* Ca2MgSbN [P4/mmm]: DFT-r2SCAN CIELAB lightness L* 62, a* 0.00, yellowness (b*) -6, C* 6
* YAg5 intermetallic [C2/m]: DFT-r2SCAN CIELAB lightness L* 82, a* 0.00, yellowness (b*) 13, C* 13